Simulation summary

formula & space group & system & method & remark & result & lab value \\
\hline
SnVS4 & - & sheet & DFT (LDA) & - & workfunction 6.07 eV & - \\
ordered Sn$_{1.5}$Ge$_{1.5}$N$_{4}$ & Pm & +0.75% equibiaxial strain in (001) & DFT-PBEsol & doubtful & direction-averaged hole mass m$_{h}$ (harmonic mean) 2.849 mₑ & - \\
ordered Ge$_{1.5}$Si$_{1.5}$N$_{4}$ & P$\bar{6}$ & -1.5% equibiaxial strain in (0001) & DFT-PBEsol & - & volume per atom 11.2 Å³/atom & - \\
Li4 Mg1 & C2/m & (001)-plane biaxial strain: +3%, cell clamped out of plane & DFT-PBEsol & - & average nearest-neighbor distance 2.922 Å; minimum distance from Li to its nearest neighbors 2.850 Å; first-shell Li bond distance (max.) 3.815 Å & - \\
Cu1 S2 V1 & P$\bar{3}$m1 & - & MACE-MPA-0 (machine-learned potential) & not the ground state & volume per atom 14.5 Å³/atom & - \\
B1 Cr2 Mo4 & Fd$\bar{3}$m & - & DFT-PBE & - & largest local spin magnetic moment μ$_{spin}$ 0.000 μ_B & - \\
ordered Ga$_{1.5}$Al$_{0.5}$PN & P3m1 & - & optB88-vdW & doubtful: it includes the strain energy of another functional's geometry & ΔH$_{f}$ -0.34 eV/atom & - \\
SnHgSeTe & - & sheet & DFT-PBEsol & doubtful & ionization potential 4.82 eV & - \\
Pb1 Pd2 V1 & Fm$\bar{3}$m & - & revPBE & not the ground state & total magnetic moment per atom 0.63 μB per atom & - \\
Sn2GeSiO8 & Cmmm & - & DFT-PBE & - & lowest ω$_{opt}$(Γ) (< 0 if imaginary) 121.7 cm^-1 & - \\
C & Fd-3m & +2% biaxial strain in the (110) plane & PET-OMat-S+D3(BJ) (machine-learned potential) & without LO-TO splitting & highest Γ-point phonon frequency 1257 cm^-1 & unstrained C (diamond, Fd-3m): highest zone-centre phonon = 1332 cm⁻¹ (single crystal, T2g, Raman) \\
antiperovskite ZnCo$_{3}$C & - & - & TPSS & - & total magnetic moment per atom 0.22 μB per atom & - \\
F7 Rb3 Ti1 & P4/mbm & +1% equibiaxial strain in (001) & rSCAN & - & calculated minimum direct band gap 3.733 eV & - \\
Mg1 O3 Pb1 & R3c & - & MACE-MPA-0 (machine-learned potential) & - & elastic tensor component C$_{44}$ 64.41 GPa; ν$_{H}$ 0.276; polycrystalline longitudinal elastic wave velocity v$_{l}$ 5.293 km/s; speed of sound (shear waves, polycrystal) 2.943 km/s; Debye temperature from elastic constants 420.5 K & - \\
ordered Zr$_{0.25}$Ti$_{0.75}$O$_{2}$ & C222 & - & DFT-PBEsol & without LO-TO splitting & highest Γ-point phonon frequency 821 cm^-1 & - \\
Ca2ZrTiO6 & P4/mmm & - & MACE-MPA-0 (machine-learned potential) & - & volume per atom 13.1 Å³/atom & - \\
ordered GeS$_{0.25}$Se$_{0.5}$Te$_{0.25}$ & Pm & +0.75% equibiaxial strain in (001) & rVV10 & - & strain energy 0.698 meV atom⁻¹; ⟨σ$_{∥}$⟩ (tension positive) 0.570 GPa & - \\
Gd9 Sb1 W4 & P6$_{3}$/mmc & - & PBE+U & - & largest local spin magnetic moment μ$_{spin}$ 7.120 μ_B & - \\
K4PbI6 & Pbam & +1% uniaxial strain along [001] & DFT-PBEsol & - & unit-cell parameter a 9.882 Å; unit-cell parameter b 19.92 Å; c 4.555 Å; crystal density 4.167 g/cc; average nearest-neighbor distance 3.351 Å; minimum distance from Pb to its nearest neighbors 3.216 Å & - \\
Hf2 Se6 Ta1 & - & two-dimensional structure, strained +0.8% along both in-plane axes & DFT-PBE & - & N(E) within ~0.2 eV of E$_{F}$ 0.339 states/eV per atom; strain energy 1.091 meV atom⁻¹; average in-plane stress (tensile positive) 0.670 N/m & - \\
Cu1 F1 O1 Pb1 & P4/nmm & - & revPBE & - & volume per atom 14.8 Å³/atom & - \\
GaInAl2N4 & P4/mmm & - & DFT-PBE & doubtful: it includes the strain energy of another functional's geometry & ΔH$_{f}$ -0.36 eV/atom & - \\
ordered Hf$_{0.5}$Ti$_{0.5}$Si$_{2}$ & Amm2 & uniaxial [100] strain of +0.75% & PET-OMAD-S (machine-learned potential) & - & volume per atom 15.0 Å³/atom & - \\
Ga2 Hg1 Sn1 & Cm & at the lattice parameters of HgPb$_{2}$Sn & DFT-PBE & doubtful & average v$_{F}$ 6.368 10⁵ m/s & - \\